Calculations on Cr2RuN (space group R3m) with DFT-r2SCAN yield a real relative permittivity (n² − k²) at 633 nm of 1.5 and an imaginary relative permittivity (2nk) at 633 nm of 39.

Calculations on BaCu4Ge2 (space group Cmmm) with DFT-r2SCAN yield a real relative permittivity (n² − k²) at 633 nm of -2.9 and an imaginary relative permittivity (2nk) at 633 nm of 14.